## monoclinic mercury niobium iodide HgNbI6 [C2/m]
r2SCAN+rVV10 results
field gradient Vzz (Nb): 5.16 ×10²¹ V/m²
field gradient's asymmetry (Nb): 0.13
quadrupole coupling size (Nb): 39.9 MHz
highest NQR line (Nb): 6.64 MHz

## monoclinic scandium platinum aluminum silicide ScPtAlSi [C2/m]
r2SCAN results
mean Bader charge (Sc): 1.57 e
mean Bader charge (Pt): -2.75 e
mean Bader charge (Al): 1.22 e
mean Bader charge (Si): -0.04 e